Crystal  Symmetry  Method  Result
LiCa3Ni4H12  Im-3m  DFT-r2SCAN  ρ 3.79 g/cm3; energy relative to competing phases -4 meV/atom; DOS at the Fermi level 0.16 per eV per atom
SrCa2  Fd-3m  DFT-r2SCAN  ρ 1.88 g/cm3; energy relative to competing phases 40 meV/atom; energy of cohesion 1.95 eV/atom; DOS at the Fermi level 1.17 per eV per atom
K2FeO3  C2/c  r2SCAN+U  ρ 3.30 g/cm3
CdPbP8  P4/nmm  DFT-r2SCAN  ρ 4.00 g/cm3; energy of cohesion 3.18 eV/atom